vdW-DF2 gives Nb_Li in LiNbO3-type lithium metatantalate (1-in-8 replacement) (remark: doubtful: it includes the strain energy of another functional's geometry) a substitution energy of 3.74 eV.
HSE06 hybrid DFT gives Mn_Cu (next to 10 Cu and 2 In) in Cu7In [Fm-3m] (1-in-28 replacement) (remark: doubtful: it includes the strain energy of another functional's geometry) a substitution energy of 0.10 eV.
DFT (PBEsol) predicts that Si_Ga in LiCuGa2Se4 [I-42m] (1-in-10 replacement) has a substitution energy of 1.52 eV.
DFT-LDA gives In_Ge (site 1 of 3) in Sn3Ge3Si10 [Cm] (1-in-6 replacement) (remark: doubtful: it includes the strain energy of another functional's geometry) a substitution energy of 0.73 eV.
DFT-LDA gives Cu_Zn in ZnSn2 [Fm-3m] (1-in-8 replacement) a substitution energy of -0.17 eV.
r2SCAN meta-GGA predicts that Ni_Pt (3-fold site) in Pt2Pd4GeSi2 [P1] (1-in-6 replacement) has a substitution energy of 0.63 eV.
DFT (PBEsol) predicts that Zn_Pt in HfPtSi [Pnma] (1-in-8 replacement) has a substitution energy of 2.19 eV.
r2SCAN meta-GGA predicts that Zn_In (11-fold site) in Cu2In3 [P-3m1] (1-in-18 replacement) has a substitution energy of -0.10 eV.
SevenNet-0 (machine-learned potential) gives Cl substituting for Si (site 1 of 3) in open-framework Si (Si24) [Cmcm] (1 in 60) a substitution energy of -0.29 eV.
PET-OMat-S (machine-learned potential) gives Sr_Ti (site 2 of 2) in D024 TiPt3 [P6_3/mmc] (1-in-12 replacement) a substitution energy of 1.92 eV.
rev-vdW-DF2 predicts that Br_Se in Nb5Se4 [I4/m] (1-in-12 replacement) (remark: doubtful: it includes the strain energy of another functional's geometry) has a substitution energy of 1.22 eV.
r2SCAN meta-GGA predicts that Ti_Sr (10-fold site) in palmierite-type strontium orthovanadate (1-in-6 replacement) has a substitution energy of 3.82 eV.